{"compound": "rutile (TiO2)", "system": "interstitial P (P_i)", "method": "r2SCAN with HSE06 band edges + a polaron self-interaction correction", "remark": "a lower state may be missing; an unsure finite-size correction; the host's gap is unsure", "transition level above valence band (+5/+4) [eV]": 3.18, "transition level below conduction band (+5/+4) [eV]": 0.20}